DFT results

| compound | space group | case | method | remark | result |
|---|---|---|---|---|---|
| LaYBiTe | R3m | (11-20) facet, film 4.5 angstroms in thickness | HSE06 | - | density of states within about 0.2 eV of the Fermi energy 0.565 states/eV per atom |
| InAl2As2Sb | I-4m2 | (100) facet, film 10.6 angstroms in thickness | HSE03 | - | computed minimum direct energy gap 1.516 eV |
| YIrAl4Si2 | P4/mmm | point defect Fe_Al, 1/16 substitution | r²SCAN+rVV10 | - | density of states within about 0.4 eV of the Fermi energy 0.265 states/eV per atom; near-EF spin polarization -1.45 %; cell spin magnetic moment 2.372 μB; largest atomic spin magnetic moment 2.632 μB |
| Sr2Au4Al3Ge | P-4m2 | neutral Al-on-Ge antisite, 40-atom cell, from the pure elements | PET-MAD-S 1.6 (machine-learned potential) | - | defect formation enthalpy ΔHf -0.62 eV |
| Ni2Al5 | - | (001) film, ≈10 Å thick, Al → In substitution at the outermost Al sites | BEEF-vdW | - | electron work function 4.67 eV |
| Sr2TiRuO6 | Fm-3m | point defect K_Sr, 1/8 substitution | r2SCAN | - | density of states within about 0.4 eV of the Fermi energy 0.184 states/eV per atom; near-EF spin polarization -96.85 %; cell spin magnetic moment 9 μB; largest atomic spin magnetic moment 1.368 μB |
| WMo3Ru12 | P-6m2 | neutral point defect W_Ru (next to 2 Mo, 8 Ru and 2 W), relative to the pure elements, supercell of 48 atoms | PBEsol | - | defect formation enthalpy ΔHf 0.53 eV |
| Sn3S4Se2 | - | sheet | HSE06@PBE | - | electron affinity 4.87 eV |
| BaCuSn | P6_3/mmc | point defect Ni_Cu, 1/8 substitution | r2SCAN | - | substitutional energy 0.35 eV |
| La2BiFeO6 | R3 | neutral point defect Bi_La (site 2 of 2), 30-atom host supercell | HSE06 | - | average displacement of first-nearest-neighbor atoms away from the defect site -0.024 Å; largest host-atom relaxation distance 0.143 Å |
| BeAg2SiTe4 | I-4 | Sn substituting for Si, 1 in 4 | HSE06 | - | computed widest gap in the density of states around EF 1.502 eV; computed E_LUMO − E_HOMO 1.502 eV |
| Ti2NiAs | P2_1/m | (010) facet, film 5.4 angstroms in thickness | r2SCAN | - | surface energy 2.04 J m⁻² |
| Ta5Mo4Ni | P4/mmm | - | EAM (force field) | - | elastic stiffness c44 90.47 GPa; Poisson's ratio νH in the Hill approximation 0.328; longitudinal wave speed cL in a polycrystal 4.721 km s⁻¹; shear sound speed (polycrystalline) 2.390 km s⁻¹; θD from the mean sound velocity 314.9 K |
| NaLa2TlSe4 | P2/m | - | WC | - | Hill shear modulus 21.51 GPa; Hill Young's modulus EH 54.73 GPa; Poisson's ratio νH in the Hill approximation 0.272; longitudinal wave speed cL in a polycrystal 3.478 km s⁻¹; shear sound speed (polycrystalline) 1.946 km s⁻¹; θD from the mean sound velocity 207.6 K |
| HfPt8 | I4/mmm | neutral point defect V_Pt (next to 2 Hf and 10 Pt), Pt-rich environment, 27 atoms per supercell | r2SCAN | - | defect formation enthalpy ΔHf 1.01 eV |
| La2Ir4Ge3Si | C222 | - | vdW-DF-cx | - | density of states within about 0.4 eV of the Fermi energy 0.539 states/eV per atom |
| Mg3ZnAl3Ge2 | P-62m | (10-10) facet, film 5.8 angstroms in thickness | PBEsol | - | density of states within about 0.2 eV of the Fermi energy 0.541 states/eV per atom |
| TiS2 | C2/m | sheet, 2 monolayers | rVV10 | - | electron work function 5.96 eV |
| Ti3S4Te2 | C2/m | - | rVV10 | - | Ti–neighbour distance averaged over the 5 closest atoms 2.510 Å |
| Ni4Au2Cu3 | C2/m | - | PBEsol | - | enthalpy of formation 0.05 eV per atom |
| AgPbI3 | Cmc21 | - | rev-vdW-DF2 | - | computed band-gap energy 2.19 eV |
| Cd2Zn2Se3Te | Cm | - | HSE06 | - | computed widest gap in the density of states around EF 1.588 eV; computed E_LUMO − E_HOMO 1.588 eV |
| SrLa2 | - | (110) film, about 8 Å thick, with Eu for the outermost Sr | PBEsol | - | electron work function 2.81 eV |
| 1T-PtSe2 | P-3m1 | Ag substituting for Pt, 1 in 9 | r²SCAN+rVV10 | doubtful: it includes the strain energy of another functional's geometry | substitutional energy 1.61 eV |